Within r2SCAN+rVV10, MoO2Cl2 adsorbed on a full inhibitor layer of (3-aminopropyl)triethoxysilane (bound by APTES + H* → SiC7H18NO2* + C2H6O; 1.4 per nm²) on amorphous SiO₂ with 4.1 OH/nm² (lateral cell area: 1.45 nm²) (remark: one patch of a glass that a learned potential made; the slab has a lower form) is found to have a closest approach of the molecule's Mo to any inhibitor N atom of 2.27 Å, a vertical position of the precursor's Mo atom relative to the topmost non-hydrogen atom of the unperturbed layer, positive above of 0.0 Å and a total Bader charge of the adsorbed molecule of -0.19 e.
Within r2SCAN+rVV10, MoCl5 adsorbed on a full inhibitor layer of 1,2,4-triazole (bound by triazole + NH2* → C2H2N3* + NH3; 3.4 per nm²), less one molecule per cell, on non-crystalline Si₃N₄ with 4.3 surface NH₂ and 4.3 surface NH per square nanometer (lateral cell area: 1.16 nm²) (remark: one patch of a glass that a learned potential made; the slab has a lower form) is found to have a closest approach of the molecule's Mo to any inhibitor N atom of 2.23 Å, a vertical position of the precursor's Mo atom relative to the topmost non-hydrogen atom of the unperturbed layer, positive above of 1.2 Å and a total Bader charge of the adsorbed molecule of -0.15 e.
Within r2SCAN+rVV10, MoO2Cl2 adsorbed on a full inhibitor layer of pyrrole (bound by pyrrole → C4H4N* + ½ H2; 4.6 per nm²), less one molecule per cell, on Mo (110), bare (lateral cell area: 1.54 nm²) (remark: the inhibitors move aside, over an unknown barrier) is found to have a closest approach of the molecule's Mo to any inhibitor N atom of 2.13 Å, a minimum O(molecule)–Mo(surface) distance of 2.04 Å, a vertical position of the precursor's Mo atom relative to the topmost non-hydrogen atom of the unperturbed layer, positive above of -2.3 Å and a total Bader charge of the adsorbed molecule of -2.00 e.